Calculated properties

LiMgCd4Zn5InS12 [P2/m], (001) surface, against: water
functional: band alignment in DD-RSH-CAM (as a correction to r2SCAN+rVV10)
conduction-band margin for HER at pH 7 from DD-RSH-CAM: -0.45 eV
DD-RSH-CAM driving force for water oxidation at pH 7: 2.59 eV
lower of the DD-RSH-CAM driving forces for HER and OER at pH 7: -0.45 eV